First-principles data

At the r2SCAN level, cobalt at an interstitial site (Coᵢ) in PZT 50/50 (R3m) (remark: a lower state may be missing; this charge state isn't settled) shows a local moment on the Co atom (charge +7, in its PAW sphere) of 1.96 μB, a local moment on the Co atom (charge +5, in its PAW sphere) of 1.44 μB, a local moment on the Co atom (charge +3, in its PAW sphere) of 1.64 μB, a local moment on the Co atom (charge +2, in its PAW sphere) of 0.86 μB and a local moment on the Co atom (charge 0, in its PAW sphere) of 1.28 μB.